Al<sub>2</sub>Y [Fd-3m, cubic], Al vacancy defect / PBEsol + dilute-defect thermodynamics with r²SCAN vibrations (remark: the same calculation in r2SCAN missed its lab check on diffusion in compounds) / log10 of the equilibrium defect concentration per lattice site at 400 °C in the stoichiometric crystal: -11.6 / base-10 logarithm of the equilibrium number of defects per lattice site at 400 °C in off-stoichiometric material with 0.2 at.% excess aluminum: -14.4 / base-10 logarithm of the equilibrium number of defects per lattice site at 400 °C in off-stoichiometric material with 0.2 at.% excess yttrium: -8.7
Os<sub>2</sub>Al<sub>3</sub> [I4/mmm, tetragonal], Al vacancy defect, site of multiplicity 4 and symmetry 4mm / RPBE + dilute-defect thermodynamics with r²SCAN vibrations (remark: the same calculation in r2SCAN missed its lab check on diffusion in compounds; uses lower magnetic states in which it wasn't relaxed) / log10 of the equilibrium defect concentration per lattice site at 400 °C in the stoichiometric crystal: -15.5 / base-10 logarithm of the equilibrium number of defects per lattice site at 400 °C in off-stoichiometric material with 0.2 at.% excess aluminum: -18.7 / base-10 logarithm of the equilibrium number of defects per lattice site at 400 °C in off-stoichiometric material with 0.2 at.% excess osmium: -12.4
Mo [Im-3m, cubic], Mo self-interstitial, Mo-Mo dumbbell on Mo's site, oriented about ⟨22-1⟩ / r²SCAN + dilute-defect thermodynamics with r²SCAN vibrations (remark: not checked against measurements) / log10 of the equilibrium defect concentration per lattice site at 400 °C: -52.1
Rh<sub>2</sub>Si [Pnma, orthorhombic], Si vacancy defect / PBEsol + dilute-defect thermodynamics with r²SCAN vibrations (remark: the same calculation in r2SCAN missed its lab check on diffusion in compounds) / log10 of the equilibrium defect concentration per lattice site at 400 °C in the stoichiometric crystal: -13.1 / base-10 logarithm of the equilibrium number of defects per lattice site at 400 °C in off-stoichiometric material with 0.2 at.% excess rhodium: -7.2 / base-10 logarithm of the equilibrium number of defects per lattice site at 400 °C in off-stoichiometric material with 0.2 at.% excess silicon: -22.9
Cu<sub>3</sub>Al [Pmmn, orthorhombic], Al self-interstitial, in an open site, not as a dumbbell, lowest such form found, with the a axis shorter than b / r²SCAN + dilute-defect thermodynamics with r²SCAN vibrations (remark: not checked against measurements) / log10 of the equilibrium defect concentration per lattice site at 400 °C in the stoichiometric crystal: -25.1 / base-10 logarithm of the equilibrium number of defects per lattice site at 400 °C in off-stoichiometric material with 0.2 at.% excess aluminum: -24.8 / base-10 logarithm of the equilibrium number of defects per lattice site at 400 °C in off-stoichiometric material with 0.2 at.% excess copper: -25.4
TaSi2 [P6222], Ta vacancy / r²SCAN + dilute-defect thermodynamics with r²SCAN vibrations (remark: this method missed its lab check on diffusion in compounds) / log10 of the equilibrium defect concentration per lattice site at 400 °C in the stoichiometric crystal: -14.8 / base-10 logarithm of the equilibrium number of defects per lattice site at 400 °C in off-stoichiometric material with 0.2 at.% excess silicon: -2.5 / base-10 logarithm of the equilibrium number of defects per lattice site at 400 °C in off-stoichiometric material with 0.2 at.% excess tantalum: -28.9
Al<sub>5</sub>W [P6<sub>3</sub>22, hexagonal], Al self-interstitial, Al-Al dumbbell on Al's site, lowest such form found / PBEsol + dilute-defect thermodynamics with r²SCAN vibrations (remark: not checked against measurements) / log10 of the equilibrium defect concentration per lattice site at 400 °C in the stoichiometric crystal: -30.7 / base-10 logarithm of the equilibrium number of defects per lattice site at 400 °C in off-stoichiometric material with 0.2 at.% excess aluminum: -29.4 / base-10 logarithm of the equilibrium number of defects per lattice site at 400 °C in off-stoichiometric material with 0.2 at.% excess tungsten: -32.0
Al<sub>4</sub>Ca [I4/mmm, tetragonal], Al vacancy defect, site of multiplicity 4 and symmetry 4mm / r²SCAN + dilute-defect thermodynamics with r²SCAN vibrations (remark: this method missed its lab check on diffusion in compounds) / log10 of the equilibrium defect concentration per lattice site at 400 °C in the stoichiometric crystal: -5.9 / base-10 logarithm of the equilibrium number of defects per lattice site at 400 °C in off-stoichiometric material with 0.2 at.% excess aluminum: -6.8 / base-10 logarithm of the equilibrium number of defects per lattice site at 400 °C in off-stoichiometric material with 0.2 at.% excess calcium: -2.7
Al<sub>3</sub>Zr [I4/mmm, tetragonal], Zr_Al antisite paired with an Al interstitial, lowest such form found, D023 structure / RPBE + dilute-defect thermodynamics with r²SCAN vibrations (remark: not checked against measurements) / log10 of the equilibrium defect concentration per lattice site at 400 °C in the stoichiometric crystal: -24.1 / base-10 logarithm of the equilibrium number of defects per lattice site at 400 °C in off-stoichiometric material with 0.2 at.% excess aluminum: -31.3 / base-10 logarithm of the equilibrium number of defects per lattice site at 400 °C in off-stoichiometric material with 0.2 at.% excess zirconium: -18.2
Al<sub>2</sub>Sc [Fd-3m, cubic], Sc-on-Al antisite / PBEsol + dilute-defect thermodynamics with r²SCAN vibrations (remark: not checked against measurements) / log10 of the equilibrium defect concentration per lattice site at 400 °C in the stoichiometric crystal: -9.6 / base-10 logarithm of the equilibrium number of defects per lattice site at 400 °C in off-stoichiometric material with 0.2 at.% excess aluminum: -16.5 / base-10 logarithm of the equilibrium number of defects per lattice site at 400 °C in off-stoichiometric material with 0.2 at.% excess scandium: -2.7
AuAl<sub>2</sub> [Fm-3m, cubic], Au-on-Al antisite / PBEsol + dilute-defect thermodynamics with r²SCAN vibrations (remark: not checked against measurements) / log10 of the equilibrium defect concentration per lattice site at 400 °C in the stoichiometric crystal: -9.6 / base-10 logarithm of the equilibrium number of defects per lattice site at 400 °C in off-stoichiometric material with 0.2 at.% excess aluminum: -16.3 / base-10 logarithm of the equilibrium number of defects per lattice site at 400 °C in off-stoichiometric material with 0.2 at.% excess gold: -2.7
RhAl [Pm-3m], interstitial Al, Al-Rh dumbbell on Rh's site, oriented about ⟨1-10⟩ / PBEsol + dilute-defect thermodynamics with r²SCAN vibrations (remark: not checked against measurements) / log10 of the equilibrium defect concentration per lattice site at 400 °C in the stoichiometric crystal: -53.9 / base-10 logarithm of the equilibrium number of defects per lattice site at 400 °C in off-stoichiometric material with 0.2 at.% excess aluminum: -47.9 / base-10 logarithm of the equilibrium number of defects per lattice site at 400 °C in off-stoichiometric material with 0.2 at.% excess rhodium: -59.8
Ni<sub>2</sub>Si [Pnma, orthorhombic], Si_Ni antisite paired with an Ni interstitial, lowest such form found / PBEsol + dilute-defect thermodynamics with r²SCAN vibrations (remark: not checked against measurements) / log10 of the equilibrium defect concentration per lattice site at 400 °C in the stoichiometric crystal: -28.2 / base-10 logarithm of the equilibrium number of defects per lattice site at 400 °C in off-stoichiometric material with 0.2 at.% excess nickel: -31.4 / base-10 logarithm of the equilibrium number of defects per lattice site at 400 °C in off-stoichiometric material with 0.2 at.% excess silicon: -19.5
ScSi [Cmcm, orthorhombic], Sc self-interstitial, in an open site, not as a dumbbell, lowest such form found / r²SCAN + dilute-defect thermodynamics with r²SCAN vibrations (remark: not checked against measurements) / log10 of the equilibrium defect concentration per lattice site at 400 °C in the stoichiometric crystal: -41.2 / base-10 logarithm of the equilibrium number of defects per lattice site at 400 °C in off-stoichiometric material with 0.2 at.% excess scandium: -28.5 / base-10 logarithm of the equilibrium number of defects per lattice site at 400 °C in off-stoichiometric material with 0.2 at.% excess silicon: -50.1
Ru2Si [Pnma], Ru vacancy, site of multiplicity 4 and symmetry .m., lowest such form found / RPBE + dilute-defect thermodynamics with r²SCAN vibrations (remark: the same calculation in r2SCAN missed its lab check on diffusion in compounds) / log10 of the equilibrium defect concentration per lattice site at 400 °C in the stoichiometric crystal: -9.9 / base-10 logarithm of the equilibrium number of defects per lattice site at 400 °C in off-stoichiometric material with 0.2 at.% excess ruthenium: -11.3 / base-10 logarithm of the equilibrium number of defects per lattice site at 400 °C in off-stoichiometric material with 0.2 at.% excess silicon: -8.4
Zr3Al [Pm-3m], Al on Zr's site / PBEsol + dilute-defect thermodynamics with r²SCAN vibrations (remark: not checked against measurements) / log10 of the equilibrium defect concentration per lattice site at 400 °C in the stoichiometric crystal: -5.8 / base-10 logarithm of the equilibrium number of defects per lattice site at 400 °C in off-stoichiometric material with 0.2 at.% excess aluminum: -2.7 / base-10 logarithm of the equilibrium number of defects per lattice site at 400 °C in off-stoichiometric material with 0.2 at.% excess zirconium: -9.0